Simulation summary

Task: estimate the DFT (PBEsol) result for Zn10Au3PdY2 in Cm.
Answer: D_calc 9.272 g/cm3, average nearest-neighbor distance ⟨d_NN⟩ 2.606 angstrom, cell length a 10.64 angstrom, length of lattice vector b 7.502 angstrom, lattice constant c 7.308 angstrom and lattice parameter β (conventional cell) 110.2 deg

Task: estimate the DFT (r2SCAN) result for NbCo8 in Immm.
Answer: D_calc 9.083 g/cm3, average nearest-neighbor distance ⟨d_NN⟩ 2.429 angstrom and avg. distance from Nb to its 12 NNs 2.592 angstrom